DFT results

formula & symmetry & case & functional & remark & result \\
\hline
amorphous oxide with a metal composition of In:Ga:Zn = 1:2:1 & - & O atom (neighbours Ga at 1.88 Å (which has 4 O), Ga at 1.92 Å (5 O), Zn at 2.21 Å (5 O), In at 2.31 Å (5 O); 2.72 Å from the defect) at an O vacancy holding two H (charge +1; as H2; the missing O was bonded to 2 In, 1 Ga and 1 Zn; nearest metals Zn at 2.3 Å, In at 2.3 Å, In at 2.5 Å, Ga at 2.5 Å and In at 3.3 Å) & r²SCAN & a learned potential made the glass; this form is never the stable one in HSE06 & spin-up minus spin-down s-electron count in the atomic PAW sphere 0.007 electrons; p-projected spin density integrated over the atomic PAW sphere 0.044 electrons \\
bare tungsten(110) & - & reaction [C5H14NSi]* + AlMe3 → Me* + [C5H14NSi]AlMe2* (AlMe3 = trimethylaluminium) at a full inhibitor layer of (dimethylamino)trimethylsilane (bound by SiMe3(NMe2) → SiC5H14N* + ½ H2; 2.0 per nm²), 1.48 nm² cell, gas at 10 Pa & transition-state theory on rev-vdW-DF2//r2SCAN+rVV10 & not checked against measurements; from a constrained structure, not a true saddle; with estimated vibrations & log10 of the first-order rate constant for reaction of the adsorbed species, in s⁻¹, at 250 °C 8.8 \\
c-BP & - & Mg in an interstitial position (Mg(i)) & r2SCAN with HSE06 band edges & a lower state may be missing & charge-state transition level (+/2+) referenced to the VBM 1.65 eV; charge-state transition level (+/2+) under the CBM 0.31 eV \\
m-ZrO2 & - & Ta in an interstitial position (Ta(i)) & r²SCAN & the spin is unsure; a lower state may be missing & number of unpaired electrons (q = +5) 0.0; number of unpaired electrons (q = +4) 1; number of unpaired electrons (q = +3) 0.0; number of unpaired electrons (q = +2) 1; number of unpaired electrons (q = +1) 0.0; local magnetic moment on the Ta atom in charge state +4, within its PAW sphere 0.44 μ_B \\
bare copper(111) & - & reaction HfCpCl3 → HfCl3* + C5H5* (HfCpCl3 = trichloro(cyclopentadienyl)hafnium) at a full inhibitor layer of aniline (bound by aniline → C6H6N* + ½ H2; 5.4 per nm²), 1.48 nm² cell & optB88-vdW//r2SCAN+rVV10 & not checked against measurements; a surface atom is drawn up, over an unknown barrier; from a constrained structure, not a true saddle & apparent barrier (transition state vs. separated reactants) 2.56 eV; energy barrier with respect to the adsorbed state 3.16 eV; inhibitor-induced shift in transition-state energy (inhibited minus uninhibited surface, each at its best site) 2.38 eV \\
RuCl2(CO)(ads) → RuCl(CO)(ads) + Cl(ads) on the Ru(0001) surface & - & - & r2SCAN+rVV10//rev-vdW-DF2 & the same calculation in rev-vdW-DF2 missed its lab check; the saddle is mainly another motion than the bond's breaking; the top lies below the separated reactants or products & ETS − EIS, with the adsorbed reactant as initial state -0.03 eV \\
alpha-quartz SiO2 & P3221 & H in an interstitial position neighboring C incorporated on the Si sublattice (H(i)–C(Si)), charge -1, C1 symmetry, local vibrational mode: the 2nd highest of 6, a bend or wag of H across its bond to C & HSE06 at r2SCAN's lattice & - & ν_harm 1518 1/cm \\
amorphous-phase InGaZnO4 & - & Zn atom (bonded to 5 O; 3.65 Å from the defect) at interstitial H (charge +1; as a hydroxyl; nearest metals Ga at 2.4 Å, In at 2.6 Å, Ga at 2.8 Å, Ga at 2.9 Å and Zn at 3.0 Å) & LAK on r2SCAN geometries & such values missed their lab check; a learned potential made the glass; includes a lasting rearrangement of the glass & C_Q(⁶⁷Zn) -20.4 MHz \\
gas-phase reaction Rh(hfac)3 + H2 → RhH(hfac)2 + Hhfac & - & hfac: hexafluoroacetylacetonato & ωB97M(2)//PBE0-D3(BJ) & not checked against measurements & ΔH_rxn at 298 K 80.1 kJ mol⁻¹ \\
bare cubic TaN(100), distorted & - & C atom (in C2H3O; bonded to O and C, and to Ta of the surface) of reacted acetic acid (split into C2H3O (on Ta) and OH (on Ta)), coverage 0.65 per nm² & PBEsol ΔSCF on r2SCAN+rVV10 geometries & not checked against measurements; the thin slab distorts; the surface is metastable, as it has a lower form; the slab is probably too thin, so it may be 0.4 eV off; other products may be lower & C 1s core-level shift relative to C bonded to 2 O and one C in gas-phase AcOH after adding the work function of the adsorbate-free surface -7.08 eV \\
amorphous In-Ga oxide (In:Ga = 2:1) & - & O atom (bonded to 3 In and 1 Ga; 3.58 Å from the defect) at interstitial H (charge -1; as a hydroxyl; nearest metals Ga at 2.4 Å, In at 2.6 Å, In at 2.6 Å, Ga at 2.8 Å and In at 2.9 Å) & r²SCAN & such values missed their lab check; a learned potential made the glass; metals trap two of the electrons, and in HSE06 such forms are almost never as stable as charge +1 & ¹⁷O quadrupolar coupling constant C_Q -2.81 MHz; quadrupole asymmetry parameter η 0.82 \\
Ta_Mo+V_Te defect complex in free-standing 2H-MoTe2 single layer & - & - & rev-vdW-DF2 & a lower bound, as the guest's own compounds aren't counted; not checked against measurements & formation energy at q = 0 under molybdenum-rich conditions with body-centered cubic tantalum as the Ta source 1.93 eV; formation energy at q = 0 under tellurium-rich conditions with body-centered cubic tantalum as the Ta source 1.66 eV \\